- Ga-doped ZnTe (F-43m, 2.8×10²⁰ cm⁻³, 1.56% of Zn sites substituted), neutral dopant in a periodic supercell, lattice parameters fixed at undoped r2SCAN+rVV10 values, -43m site symmetry: r2SCAN (remark: not checked against measurements) average bond length around Ga 2.758 Å, Ga off-centering distance 0.00 Å, total spin moment per impurity 0.93 μ_B, average distance from the original host atom to its nearest neighbors before substitution 2.633 Å